Simulation summary

[r2SCAN + harmonic transition-state theory] an O vacancy near the interface of amorphous Al2O3 on amorphous In3GaZn2O8, 1.3 Å into the amorphous In3GaZn2O8 from interface 1, total charge +2, reaction: H in the O vacancy + H on a nearby anion → the vacancy + H2 (remark: one path at one site in one model; only H's modes are counted; no tunnelling; not checked against measurements): kinetic isotope effect on the forward rate, hydrogen over deuterium (at 125 °C) = 1.9, kinetic isotope effect on the forward rate, hydrogen over deuterium (at 400 °C) = 1.5, kinetic isotope effect on the reverse rate, hydrogen over deuterium (at 125 °C) = 1.8, kinetic isotope effect on the reverse rate, hydrogen over deuterium (at 400 °C) = 1.8
[r2SCAN + harmonic transition-state theory] near-interfacial regular Si-O bond in model 2 of the amorphous SiO2/InGaZnO4 stack, both layers being amorphous, 0.8 Å into the amorphous SiO2 from interface 2, total charge 0, reaction: Si-O + H2 → Si-H + H-O (remark: one path at one site in one model; more than one step, with one saddle converged; only H's modes are counted, with one too many at the saddle; no tunnelling; not checked against measurements): kinetic isotope effect on the forward rate, hydrogen over deuterium (at 125 °C) = 0.8, kinetic isotope effect on the forward rate, hydrogen over deuterium (at 400 °C) = 1.1, kinetic isotope effect on the reverse rate, hydrogen over deuterium (at 125 °C) = 1.5, kinetic isotope effect on the reverse rate, hydrogen over deuterium (at 400 °C) = 1.3
[r2SCAN + harmonic transition-state theory] a Si dangling bond (backed by three O) near the interface of SiO2 on Si(001) (model 2), 2.6 Å into the amorphous SiO2 from interface 1, total charge 0, reaction: Si• + HF → Si-F + H (remark: one path at one site in one model; the released atom ends up bonded, not free; the reactants have a lower arrangement; only H's modes are counted, with one too many at the saddle; no tunnelling; not checked against measurements): kinetic isotope effect on the forward rate, hydrogen over deuterium (at 125 °C) = 1.2, kinetic isotope effect on the forward rate, hydrogen over deuterium (at 400 °C) = 1.2
[r2SCAN + harmonic transition-state theory] a Si dangling bond (backed by two C and one N) near the interface of nitrided SiO2 on 4H-SiC(11-20), 0.6 Å into the 4H-SiC from interface 1, total charge 0, reaction: Si-H + NH3 → Si-NH2 + H2 (remark: one path at one site in one model; only H's modes are counted, with one too many at the saddle; no tunnelling; not checked against measurements): kinetic isotope effect on the forward rate, hydrogen over deuterium (at 125 °C) = 2.3, kinetic isotope effect on the forward rate, hydrogen over deuterium (at 400 °C) = 1.5, kinetic isotope effect on the reverse rate, hydrogen over deuterium (at 125 °C) = 0.9, kinetic isotope effect on the reverse rate, hydrogen over deuterium (at 400 °C) = 1.0
[r2SCAN + harmonic transition-state theory] near-interface oxygen vacancy in a-Al2O3/a-InGaZn4O7, 2.6 Å into the amorphous InGaZn4O7 from interface 2, total charge +1, reaction: H in the O vacancy → the vacancy + H on a nearby anion (remark: one path at one site in one model; only H's modes are counted; no tunnelling; not checked against measurements): kinetic isotope effect on the forward rate, hydrogen over deuterium (at 125 °C) = 1.6, kinetic isotope effect on the forward rate, hydrogen over deuterium (at 400 °C) = 1.5
[r2SCAN + harmonic transition-state theory] vacant O site near the interface of (001)-oriented monoclinic HfO2 on amorphous SiO2, 0.2 Å into the monoclinic HfO2 from interface 1, total charge +1, reaction: H in the O vacancy → the vacancy + H on a nearby anion (remark: one path at one site in one model; a route with other bond changes is lower; only H's modes are counted; no tunnelling; not checked against measurements): kinetic isotope effect on the forward rate, hydrogen over deuterium (at 125 °C) = 2.1, kinetic isotope effect on the forward rate, hydrogen over deuterium (at 400 °C) = 1.7, kinetic isotope effect on the reverse rate, hydrogen over deuterium (at 125 °C) = 4.1, kinetic isotope effect on the reverse rate, hydrogen over deuterium (at 400 °C) = 2.5
[r2SCAN + harmonic transition-state theory] near-interface As dangling bond backed by Al, Ga and In (one each) in an Al2O3 on As-terminated In0.5Ga0.5As(001) stack, 1.1 Å into the In0.5Ga0.5As from interface 1, the upper As-terminated (001) face of In0.5Ga0.5As against Al2O3, total charge +1, reaction: As-H + H on an anion → bare As + H2 (remark: one path at one site in one model; the bonds that change differ from those named; only H's modes are counted; no tunnelling; not checked against measurements): kinetic isotope effect on the forward rate, hydrogen over deuterium (at 125 °C) = 3.0, kinetic isotope effect on the forward rate, hydrogen over deuterium (at 400 °C) = 2.0, kinetic isotope effect on the reverse rate, hydrogen over deuterium (at 125 °C) = 2.7, kinetic isotope effect on the reverse rate, hydrogen over deuterium (at 400 °C) = 2.3